Calculated properties

Compound	Space group	Case	Method	Remark	Result
Mo	Im-3m	ordered alloy with Rh on 1 of 16 Mo sites, neutral Mo15Rh cell of symmetry Pm-3m, in tension along [100], other stresses relaxed	RPBE	not checked against measurements; earlier instabilities weren't tested	ideal tensile strength (first peak of the true stress) 21.3 GPa; engineering tensile strain at the peak stress 11.2 %; change in the ideal tensile strength from the pure host's -22.3 %
rhenium	#194	stretched along [2-1-10], otherwise unconstrained	RPBE	the same calculation in r2SCAN missed its lab check; in r2SCAN the structure is unstable, or nearly so, even before it's strained; the structure may change to another form before the highest stress; earlier instabilities weren't tested	ideal tensile strength (first peak of the true stress) 20.8 GPa
quicklime	#225	stretched along [100], otherwise unconstrained	DFT-r2SCAN	this method missed its lab check; in r2SCAN an instability sets in before the peak	ideal tensile strength (first peak of the true stress) 13.0 GPa; ratio of the ideal strength to the Young's modulus 0.063
defect-free single crystal of CsCl-type IrAl	-	T = 0 K, uniaxial strain along the (112) normal, lateral lattice fixed and shear held at zero, smallest cell, slip excluded	DFT-PBEsol	not checked against measurements	ideal tensile strength (the highest normal stress) 34.4 GPa
Σ3 (111)/[1-10] STGB in RuAl crystallising in the CsCl type	-	tension normal to the boundary at 0 K, lateral lattice fixed, 28-site bicrystal, minimum width 4.2 Å, boundary spacing 12 Å, 450 eV cutoff	RPBE	not checked against measurements; usually a few % past an instability	ideal tensile strength (the highest normal stress) 25.0 GPa
Σ17 (410)[001] symmetric tilt grain boundary in fcc Cu	-	tension normal to the boundary at 0 K, lateral lattice fixed, 54-site bicrystal, minimum width 3.6 Å, boundary spacing 12 Å, 450 eV cutoff	DFT-r2SCAN	not checked against measurements; usually a few % past an instability	ideal tensile strength (the highest normal stress) 15.0 GPa
germanium monotelluride	#160	polar rhombohedral structure, [2-1-10] uniaxial tension, remaining stresses fully relaxed	RPBE	the same calculation in r2SCAN missed its lab check; in r2SCAN an instability sets in before the peak	ideal tensile strength (first peak of the true stress) 6.58 GPa